Simulation summary

SiH2(NHtBu)2 adsorbed on amorphous HfO2 with 6.7 OH per nm² (coverage 0.42 per nm², intact) was studied in r2SCAN+rVV10 (remark: one small patch, and a learned potential made the glass), where its closest bonding distance of adsorbate N to surface Hf equals 2.81 Å, its shortest O-H···N hydrogen bond length, from surface H to acceptor N equals 1.72 Å, its largest change in Si-N bond length on adsorption equals 0.059 Å, its largest change in C-N bond length on adsorption equals 0.030 Å and its largest change in N-H bond length on adsorption equals 0.025 Å.